Relaxed structures from a DFT study of interstitial S at the ⟨100⟩ edge dislocation in W (Im-3m)

They can include metastable forms and reference structures, such as a clean host or a free molecule. Learned potentials proposed many of the starting structures, and made any amorphous part.

The defect in the dipole's cell (SW588), relaxed in PBEsol with the first 384 atoms held:
589
Lattice="33.445 0 0 0.0809 31.2054 2.2307 0 0 8.9226" pbc="T T T"
W 2.45 0.112 2.232
W 15.821 0.064 2.232
W 5.795 0.27 2.232
W 12.425 0.322 2.232
W 9.115 0.389 2.233
W 30.802 2.045 2.232
W 17.658 2.068 2.232
W 0.664 2.185 2.232
W 3.999 2.333 2.232
W 14.274 2.309 2.232
W 7.396 2.539 2.232
W 10.779 2.627 2.232
W 22.636 4.068 2.231
W 25.859 4.076 2.231
W 19.402 4.161 2.232
W 29.096 4.163 2.231
W 16.137 4.323 2.232
W 32.348 4.284 2.231
W 2.171 4.414 2.232
W 12.809 4.541 2.233
W 5.481 4.56 2.232
W 8.957 4.834 2.232
W 21.084 6.326 2.231
W 24.266 6.288 2.231
W 27.449 6.329 2.231
W 17.896 6.437 2.232
W 30.641 6.422 2.231
W 0.392 6.541 2.232
W 14.69 6.59 2.232
W 3.595 6.667 2.232
W 11.393 6.681 2.233
W 6.807 6.814 2.232
W 22.718 8.534 2.231
W 25.854 8.534 2.232
W 19.59 8.608 2.232
W 28.993 8.598 2.231
W 16.487 8.743 2.232
W 32.126 8.707 2.232
W 1.792 8.837 2.232
W 13.454 8.913 2.232
W 4.85 8.987 2.232
W 7.802 9.185 2.233
W 10.563 9.183 2.232
W 21.205 10.814 2.231
W 24.3 10.77 2.231
W 27.401 10.803 2.231
W 18.135 10.932 2.232
W 30.495 10.9 2.231
W 0.12 11.032 2.232
W 15.109 11.109 2.232
W 3.159 11.185 2.232
W 12.132 11.34 2.232
W 6.156 11.366 2.233
W 9.147 11.52 2.232
W 22.769 13.034 2.231
W 25.846 13.027 2.231
W 19.71 13.134 2.232
W 28.918 13.105 2.231
W 31.969 13.237 2.232
W 16.683 13.304 2.232
W 1.557 13.392 2.232
W 13.679 13.516 2.232
W 4.576 13.559 2.232
W 7.603 13.698 2.233
W 10.657 13.694 2.232
W 33.437 15.603 2.232
W 15.21 15.702 2.232
W 3.022 15.76 2.233
W 6.063 15.893 2.233
W 9.124 15.944 2.233
W 12.184 15.875 2.233
W 1.46 17.969 2.232
W 4.512 18.101 2.233
W 13.72 18.072 2.232
W 7.584 18.179 2.233
W 10.661 18.172 2.233
W 2.935 20.306 2.233
W 6.028 20.403 2.233
W 9.13 20.437 2.233
W 12.224 20.392 2.233
W 4.436 22.608 2.233
W 7.576 22.673 2.232
W 10.712 22.672 2.233
W 2.789 24.784 2.233
W 5.981 24.877 2.233
W 9.164 24.918 2.233
W 12.345 24.88 2.233
W 4.334 27.044 2.233
W 7.571 27.131 2.233
W 10.794 27.138 2.233
W 2.628 29.161 2.232
W 5.926 29.295 2.233
W 12.462 29.318 2.232
W 9.198 29.371 2.233
W 0.782 0.036 4.463
W 4.119 0.189 4.463
W 14.101 0.205 4.463
W 7.46 0.346 4.463
W 10.766 0.388 4.463
W 32.454 2.115 4.462
W 15.971 2.182 4.463
W 2.324 2.257 4.463
W 5.684 2.424 4.463
W 12.457 2.529 4.462
W 9.075 2.605 4.463
W 21.022 4.102 4.462
W 24.245 4.059 4.462
W 27.475 4.113 4.462
W 17.77 4.238 4.462
W 30.719 4.221 4.462
W 0.532 4.348 4.462
W 14.488 4.428 4.463
W 3.808 4.481 4.462
W 7.179 4.674 4.463
W 10.594 4.912 4.462
W 22.674 6.297 4.462
W 25.855 6.3 4.462
W 19.489 6.374 4.462
W 29.042 6.37 4.462
W 16.29 6.512 4.463
W 32.237 6.48 4.462
W 1.988 6.603 4.462
W 5.187 6.731 4.463
W 13.061 6.655 4.463
W 8.479 6.904 4.462
W 24.284 8.525 4.462
W 21.151 8.563 4.462
W 27.423 8.559 4.462
W 30.56 8.65 4.462
W 18.032 8.67 4.462
W 0.24 8.77 4.463
W 14.951 8.826 4.463
W 3.329 8.908 4.463
W 11.968 9.009 4.462
W 6.335 9.067 4.464
W 9.197 9.36 4.463
W 22.75 10.782 4.462
W 25.85 10.777 4.462
W 28.95 10.845 4.462
W 19.666 10.865 4.462
W 16.614 11.014 4.463
W 32.033 10.962 4.462
W 1.644 11.107 4.463
W 13.614 11.212 4.463
W 4.661 11.273 4.463
W 7.637 11.475 4.463
W 10.658 11.481 4.463
W 24.307 13.019 4.462
W 21.236 13.073 4.462
W 27.384 13.057 4.462
W 18.192 13.211 4.462
W 30.446 13.166 4.462
W 0.043 13.313 4.463
W 15.179 13.408 4.463
W 3.068 13.475 4.463
W 6.085 13.639 4.463
W 12.176 13.619 4.463
W 9.13 13.722 4.463
W 31.923 15.524 4.463
W 16.715 15.603 4.463
W 1.507 15.683 4.463
W 4.54 15.831 4.463
W 13.7 15.797 4.463
W 7.59 15.933 4.464
W 10.656 15.926 4.463
W 33.387 17.894 4.463
W 2.984 18.04 4.463
W 12.194 18.133 4.463
W 6.046 18.15 4.464
W 9.123 18.187 4.464
W 1.396 20.244 4.463
W 13.764 20.341 4.463
W 4.48 20.361 4.463
W 7.579 20.429 4.463
W 10.68 20.424 4.464
W 2.869 22.557 4.463
W 6.007 22.647 4.463
W 12.279 22.643 4.463
W 9.146 22.681 4.463
W 4.387 24.836 4.464
W 7.574 24.906 4.463
W 10.756 24.91 4.463
W 2.711 26.986 4.463
W 5.955 27.093 4.463
W 9.185 27.148 4.463
W 12.408 27.104 4.463
W 0.975 29.091 4.463
W 4.28 29.231 4.463
W 14.113 29.237 4.463
W 7.566 29.345 4.463
W 10.829 29.363 4.463
W 32.647 31.17 4.463
W 2.45 0.112 6.693
W 15.821 0.064 6.694
W 5.795 0.27 6.694
W 12.425 0.322 6.694
W 9.115 0.389 6.694
W 30.802 2.045 6.693
W 17.658 2.068 6.693
W 0.664 2.185 6.693
W 3.999 2.333 6.693
W 14.274 2.309 6.694
W 7.396 2.539 6.694
W 10.779 2.627 6.694
W 22.636 4.068 6.693
W 25.859 4.076 6.693
W 19.402 4.161 6.693
W 29.096 4.163 6.693
W 16.137 4.323 6.693
W 32.348 4.284 6.693
W 2.171 4.414 6.693
W 12.809 4.541 6.694
W 5.481 4.56 6.694
W 8.957 4.834 6.694
W 21.084 6.326 6.693
W 24.266 6.288 6.693
W 27.449 6.329 6.693
W 17.896 6.437 6.693
W 30.641 6.422 6.693
W 0.392 6.541 6.693
W 14.69 6.59 6.693
W 3.595 6.667 6.693
W 11.393 6.681 6.694
W 6.807 6.814 6.693
W 22.718 8.534 6.693
W 25.854 8.534 6.693
W 19.59 8.608 6.693
W 28.993 8.598 6.693
W 16.487 8.743 6.693
W 32.126 8.707 6.693
W 1.792 8.837 6.693
W 13.454 8.913 6.693
W 4.85 8.987 6.694
W 7.802 9.185 6.694
W 10.563 9.183 6.694
W 21.205 10.814 6.693
W 24.3 10.77 6.692
W 27.401 10.803 6.693
W 18.135 10.932 6.693
W 30.495 10.9 6.693
W 0.12 11.032 6.693
W 15.109 11.109 6.693
W 3.159 11.185 6.693
W 12.132 11.34 6.693
W 6.156 11.366 6.694
W 9.147 11.52 6.694
W 22.769 13.034 6.693
W 25.846 13.027 6.693
W 19.71 13.134 6.693
W 28.918 13.105 6.693
W 31.969 13.237 6.693
W 16.683 13.304 6.693
W 1.557 13.392 6.693
W 13.679 13.516 6.694
W 4.576 13.559 6.694
W 7.603 13.698 6.694
W 10.657 13.694 6.694
W 33.437 15.603 6.694
W 15.21 15.702 6.693
W 3.022 15.76 6.694
W 6.063 15.893 6.694
W 9.124 15.944 6.694
W 12.184 15.875 6.694
W 1.46 17.969 6.694
W 4.512 18.101 6.694
W 13.72 18.072 6.694
W 7.584 18.179 6.694
W 10.661 18.172 6.694
W 2.935 20.306 6.694
W 6.028 20.403 6.694
W 9.13 20.437 6.694
W 12.224 20.392 6.694
W 4.436 22.608 6.694
W 7.576 22.673 6.694
W 10.712 22.672 6.694
W 2.789 24.784 6.694
W 5.981 24.877 6.694
W 9.164 24.918 6.694
W 12.345 24.88 6.694
W 4.334 27.044 6.694
W 7.571 27.131 6.694
W 10.794 27.138 6.694
W 2.628 29.161 6.694
W 5.926 29.295 6.694
W 12.462 29.318 6.694
W 9.198 29.371 6.694
W 0.782 0.036 8.924
W 4.119 0.189 8.924
W 14.101 0.205 8.925
W 7.46 0.346 8.925
W 10.766 0.388 8.925
W 32.454 2.115 8.924
W 15.971 2.182 8.924
W 2.324 2.257 8.924
W 5.684 2.424 8.925
W 12.457 2.529 8.924
W 9.075 2.605 8.925
W 21.022 4.102 8.924
W 24.245 4.059 8.924
W 27.475 4.113 8.924
W 17.77 4.238 8.924
W 30.719 4.221 8.924
W 0.532 4.348 8.924
W 14.488 4.428 8.925
W 3.808 4.481 8.924
W 7.179 4.674 8.924
W 10.594 4.912 8.924
W 22.674 6.297 8.924
W 25.855 6.3 8.924
W 19.489 6.374 8.924
W 29.042 6.37 8.923
W 16.29 6.512 8.924
W 32.237 6.48 8.924
W 1.988 6.603 8.924
W 5.187 6.731 8.925
W 13.061 6.655 8.925
W 8.479 6.904 8.924
W 24.284 8.525 8.924
W 21.151 8.563 8.924
W 27.423 8.559 8.924
W 30.56 8.65 8.924
W 18.032 8.67 8.924
W 0.24 8.77 8.924
W 14.951 8.826 8.924
W 3.329 8.908 8.924
W 11.968 9.009 8.924
W 6.335 9.067 8.925
W 9.196 9.36 8.925
W 22.75 10.782 8.924
W 25.85 10.777 8.924
W 28.95 10.845 8.924
W 19.666 10.865 8.924
W 16.614 11.014 8.925
W 32.033 10.962 8.924
W 1.644 11.107 8.925
W 13.614 11.212 8.924
W 4.661 11.273 8.925
W 7.637 11.475 8.925
W 10.658 11.481 8.925
W 24.307 13.019 8.924
W 21.236 13.073 8.924
W 27.384 13.057 8.924
W 18.192 13.211 8.924
W 30.446 13.166 8.924
W 0.043 13.313 8.925
W 15.179 13.408 8.924
W 3.068 13.475 8.924
W 6.085 13.639 8.925
W 12.176 13.619 8.925
W 9.13 13.722 8.925
W 31.923 15.524 8.924
W 16.715 15.603 8.924
W 1.507 15.683 8.924
W 4.54 15.831 8.924
W 13.7 15.797 8.924
W 7.59 15.933 8.924
W 10.656 15.926 8.924
W 33.387 17.894 8.923
W 2.984 18.04 8.924
W 12.194 18.133 8.924
W 6.046 18.15 8.924
W 9.123 18.187 8.924
W 1.396 20.244 8.924
W 13.764 20.341 8.924
W 4.48 20.361 8.924
W 7.579 20.429 8.924
W 10.68 20.424 8.924
W 2.869 22.557 8.924
W 6.007 22.647 8.924
W 12.279 22.643 8.924
W 9.146 22.681 8.924
W 4.387 24.836 8.924
W 7.574 24.906 8.924
W 10.756 24.91 8.924
W 2.711 26.986 8.924
W 5.955 27.093 8.924
W 9.185 27.148 8.924
W 12.408 27.104 8.924
W 0.975 29.091 8.924
W 4.28 29.231 8.924
W 14.113 29.237 8.924
W 7.566 29.345 8.924
W 10.829 29.363 8.924
W 32.647 31.17 8.924
W 24.238 1.84 2.234
W 20.966 1.905 2.234
W 27.504 1.903 2.233
W 21.248 15.331 2.23
W 24.307 15.261 2.227
W 27.369 15.309 2.228
W 30.41 15.444 2.23
W 18.221 15.502 2.231
W 22.778 17.515 2.224
W 25.83 17.505 2.223
W 28.86 17.64 2.225
W 19.753 17.69 2.229
W 31.876 17.813 2.23
W 16.748 17.902 2.232
W 24.297 19.698 2.212
W 27.292 19.817 2.223
W 21.306 19.853 2.228
W 30.283 20.016 2.224
W 18.322 20.093 2.23
W 33.314 20.174 2.23
W 15.293 20.273 2.232
W 22.899 22.031 2.209
W 25.682 21.997 2.219
W 28.609 22.214 2.22
W 19.981 22.28 2.235
W 31.65 22.368 2.228
W 1.307 22.5 2.232
W 16.94 22.461 2.234
W 13.839 22.598 2.233
W 26.667 24.4 2.247
W 29.862 24.539 2.223
W 18.723 24.615 2.238
W 33.045 24.669 2.232
W 15.531 24.772 2.234
W 27.97 26.648 2.232
W 31.263 26.797 2.23
W 1.083 26.925 2.232
W 17.302 26.887 2.236
W 14.029 27.046 2.233
W 26.009 28.661 2.239
W 19.159 28.912 2.237
W 29.428 28.87 2.231
W 32.763 29.024 2.232
W 15.773 29.139 2.234
W 24.31 30.823 2.237
W 20.983 30.93 2.236
W 27.625 30.918 2.23
W 17.6 31.15 2.233
W 30.973 31.095 2.232
W 21.947 24.445 2.306
W 24.216 26.466 2.296
W 20.635 26.674 2.259
W 22.578 28.684 2.252
W 24.888 24.328 4.223
W 25.808 19.719 4.45
W 24.255 21.841 4.428
W 27.122 22.129 4.438
W 22.605 1.857 4.466
W 25.867 1.858 4.465
W 19.313 1.982 4.463
W 29.146 1.97 4.463
W 22.775 15.279 4.459
W 25.841 15.27 4.458
W 19.73 15.408 4.46
W 28.892 15.371 4.459
W 24.304 17.481 4.452
W 21.258 17.581 4.458
W 27.35 17.558 4.455
W 30.367 17.727 4.458
W 18.252 17.796 4.461
W 15.238 17.994 4.462
W 22.781 19.717 4.455
W 28.784 19.926 4.452
W 19.819 19.985 4.459
W 31.793 20.099 4.459
W 16.814 20.189 4.463
W 21.462 22.169 4.453
W 30.114 22.295 4.456
W 18.471 22.37 4.465
W 33.194 22.438 4.461
W 15.395 22.537 4.464
W 20.324 24.517 4.489
W 28.252 24.472 4.468
W 31.444 24.604 4.459
W 1.193 24.729 4.463
W 17.135 24.695 4.467
W 13.939 24.834 4.464
W 22.483 26.452 4.493
W 26.244 26.527 4.457
W 29.621 26.724 4.464
W 18.964 26.786 4.472
W 32.896 26.861 4.462
W 15.663 26.97 4.466
W 24.307 28.599 4.48
W 20.906 28.762 4.477
W 27.731 28.77 4.469
W 17.461 29.029 4.467
W 31.101 28.951 4.464
W 22.654 30.858 4.475
W 25.964 30.851 4.472
W 19.307 31.028 4.467
W 29.302 31.01 4.465
W 25.678 21.995 6.627
W 24.238 1.839 6.696
W 20.967 1.906 6.696
W 27.504 1.904 6.694
W 21.247 15.329 6.691
W 24.307 15.26 6.69
W 27.37 15.308 6.689
W 30.41 15.443 6.692
W 18.22 15.501 6.693
W 22.776 17.508 6.688
W 25.832 17.498 6.684
W 28.861 17.641 6.688
W 19.751 17.685 6.691
W 31.876 17.812 6.691
W 16.747 17.901 6.693
W 24.296 19.671 6.673
W 21.3 19.842 6.688
W 27.292 19.822 6.676
W 30.282 20.016 6.687
W 18.321 20.091 6.693
W 33.314 20.174 6.692
W 15.293 20.273 6.694
W 22.879 21.987 6.668
W 28.6 22.212 6.68
W 19.981 22.271 6.695
W 31.646 22.371 6.69
W 1.306 22.5 6.693
W 16.941 22.462 6.696
W 13.839 22.598 6.694
W 21.926 24.43 6.667
W 26.651 24.409 6.652
W 29.848 24.538 6.687
W 18.724 24.612 6.699
W 33.041 24.668 6.692
W 15.531 24.771 6.697
W 24.216 26.358 6.653
W 27.949 26.644 6.697
W 20.636 26.671 6.704
W 31.26 26.793 6.693
W 1.083 26.925 6.693
W 17.302 26.885 6.699
W 14.028 27.047 6.695
W 22.608 28.65 6.703
W 25.986 28.629 6.706
W 19.163 28.91 6.701
W 29.421 28.865 6.698
W 32.762 29.022 6.694
W 15.773 29.138 6.695
W 24.309 30.821 6.7
W 20.987 30.927 6.703
W 27.621 30.914 6.703
W 17.6 31.149 6.695
W 30.973 31.094 6.695
S 24.29 23.981 7.476
W 22.604 1.856 8.926
W 25.868 1.857 8.925
W 19.312 1.983 8.925
W 29.146 1.97 8.924
W 22.774 15.279 8.921
W 25.841 15.27 8.92
W 19.731 15.41 8.923
W 28.892 15.371 8.921
W 24.303 17.483 8.916
W 21.258 17.585 8.919
W 27.351 17.556 8.915
W 30.366 17.728 8.92
W 18.252 17.797 8.923
W 15.238 17.994 8.924
W 22.787 19.735 8.912
W 25.812 19.717 8.904
W 28.779 19.933 8.915
W 19.821 19.99 8.923
W 31.792 20.099 8.919
W 16.815 20.191 8.924
W 24.304 21.834 8.901
W 27.121 22.133 8.902
W 21.472 22.168 8.924
W 30.117 22.295 8.916
W 18.476 22.373 8.927
W 33.196 22.438 8.922
W 15.396 22.537 8.926
W 20.342 24.519 8.931
W 28.263 24.47 8.905
W 31.45 24.604 8.922
W 1.195 24.729 8.923
W 17.136 24.695 8.929
W 13.94 24.834 8.925
W 29.621 26.721 8.921
W 18.965 26.782 8.932
W 32.897 26.861 8.924
W 15.663 26.971 8.927
W 24.305 28.572 8.93
W 27.687 28.729 8.927
W 20.911 28.754 8.932
W 17.463 29.028 8.927
W 31.098 28.95 8.923
W 25.96 30.845 8.926
W 22.657 30.854 8.928
W 19.307 31.029 8.927
W 29.293 31.002 8.924
W 26.159 26.441 8.971
W 22.442 26.478 8.963
W 24.311 24.267 9.903
